Simulation summary

r²SCAN gives an In atom (neighbours O at 2.03, 2.06, 2.10 and 2.13 Å; nearest metal Zn at 3.08 Å; 2.5 Å from the defect) at an O vacancy (charge +1; the missing O was bonded to 1 In, 1 Ga and 2 Zn; nearest metals Ga at 1.8 Å, Zn at 2.0 Å, In at 2.5 Å, Zn at 2.6 Å and Ga at 3.2 Å) in amorphous In-Ga-Zn oxide (In:Ga:Zn = 1:1:4) (remark: not checked against measurements; a learned potential made the glass; this method's Ga and In couplings were 30 to 70% too small in two measured radicals; the isotropic part lacks core polarization; this form is never the stable one in HSE06) an isotropic ¹¹⁵In hyperfine coupling of 71.3 MHz, a principal ¹¹⁵In hyperfine value (smallest in size) of 67.2 MHz, a principal ¹¹⁵In hyperfine value (middle in size) of 67.7 MHz and a principal ¹¹⁵In hyperfine value (largest in size) of 78.9 MHz.
ωB97M-V/SMD//B3LYP-D4 gives the second transition structure along the aqueous reaction pathway for F⁻-mediated Si–N scission in SiCN modeled as a Si(NH2)3-N(CH3)2 cluster (3 further explicit waters, etchant at 1 mol/L, associative path; at this point: H transfer) a Si-N Wiberg bond order (bond to the leaving group) of 0.50, an intrinsic atomic orbital charge on the central Si of 1.73 e and an intrinsic atomic orbital charge on the leaving N of -0.60 e.
HSE predicts that a C dangling bond (backed by three C, a C on a Si site of the top layer) near the interface of SiO2 on the polar faces of 4H-SiC (model 4) (1.1 Å into the 4H-SiC from interface 1, the Si face, (0001), of 4H-SiC against SiO2) (remark: one site in one model) has a net spin moment (charge state 0) of 1 μB, a length of the C atom's shortest bond, to C (charge state 0) of 1.575 Å, an intrinsic atomic orbital (IAO) charge of the C atom (charge state 0) of 0.01 e and a largest Hirshfeld spin of one atom, on C (charge state 0) of 0.57 μB.
HSE06 on r2SCAN geometries predicts that an In atom (neighbours O at 2.08, 2.15, 2.19, 2.21, 2.24 and 2.39 Å; nearest metal In at 3.18 Å; 3.15 Å from the defect) at interstitial H (charge +1; as a hydroxyl; nearest metals Ga at 2.3 Å, Ga at 2.3 Å, Ga at 2.5 Å, Ga at 2.9 Å and In at 3.2 Å) in amorphous InGaO_x (In/Ga = 1/1) (remark: such values missed their lab check, which had only other elements; a learned potential made the glass) has a quadrupole coupling C_Q of ¹¹⁵In of 281 MHz and a field-gradient asymmetry η of 0.48.
r²SCAN gives an O atom (neighbours Zn at 1.95 Å (which has 4 O), In at 2.10 Å (6 O), In at 2.14 Å (6 O); H at 2.27 Å; 2.27 Å from the defect) at interstitial H (charge 0; as H on metal; nearest metals Zn at 1.8 Å, Zn at 1.9 Å, Zn at 2.4 Å, In at 2.6 Å and In at 2.9 Å) in amorphous InZnO_x (In/Zn = 2/1) (remark: a learned potential made the glass; the structure isn't a minimum in HSE06; this form is never the stable one in HSE06) an isotropic ¹⁷O hyperfine coupling of -39.0 MHz, a principal ¹⁷O hyperfine value (smallest in size) of -9.0 MHz, a principal ¹⁷O hyperfine value (middle in size) of -9.0 MHz and a principal ¹⁷O hyperfine value (largest in size) of -98.0 MHz.
r²SCAN gives Cl_Sc at the Al3Sc(111)//Ti(0001) CSL interface (replacing one Sc atom 0.4 Å from the interface, one solute per 0.87 nm², 1:4 commensurate surface cells, twist angle 0°, in-plane strains of -1.6% and -1.6% in Ti) (remark: not checked against measurements; an idealized interface, with no sites tried inside the Ti) a segregation energy from a substitutional site in bulk Al3Sc (negative if bound) of -2.77 eV.
rev-vdW-DF2 predicts that the H-transfer step from adsorbed CH3CHCHC to the Co(0001) surface, CH3CHCHC* → CH3CCHC* + H* (remark: not checked against measurements) has a reaction energy (each species adsorbed separately) of -0.06 eV.
transition-state theory with Eckart tunneling on PBE0-D3(BJ)//ωB97X-D3(BJ) gives the gas-phase reaction CH3CH2OH + cyclo[NHSiH2NHSiH2] → CH3CH2OSiH2NHSiH2NH2 (second reactant: a molecular model of a silazane ring of two Si; surface modeled: silicon nitride) (remark: not checked against measurements; a structure keeps a stray imaginary mode) a log10 of the rate constant in cm³ molecule⁻¹ s⁻¹ (100 °C, high-pressure limit) of -18.9, a log10 of the rate constant in cm³ molecule⁻¹ s⁻¹ (200 °C, high-pressure limit) of -18.2, a log10 of the rate constant in cm³ molecule⁻¹ s⁻¹ (300 °C, high-pressure limit) of -17.6 and a log10 of the rate constant in cm³ molecule⁻¹ s⁻¹ (400 °C, high-pressure limit) of -17.2.